{"compound": "cubic SrMg", "space_group": "Pm3̄m", "system": "in the SrHg lattice", "method": "DFT (PBE)", "remark": "without LO-TO splitting", "highest Γ-point phonon frequency [cm^-1]": 194}